First-principles data

Task: estimate the PBE0-D3(BJ) result for the gas-phase reaction POCl3 → POCl2 + Cl.
Answer: bond dissociation enthalpy at 298 K 354.2 kJ/mol and reaction entropy at 298 K and 1 bar 154 J/(mol K)

Task: estimate the r²SCAN ΔSCF on r²SCAN+rVV10 geometries result for an F atom (bonded to Si of the surface; one of 3 alike) of reacted ClF3 (split into Cl (on Si) and 3 × F (on Si)) on Cl-terminated Si(100)-(2×1) (one Cl per dimer atom) (0.85 nm⁻² coverage) (remark: other products may be lower).
Answer: core-level F 1s binding energy (from the vacuum level of the adsorbate-free surface, calibrated to one measured line) 691.78 eV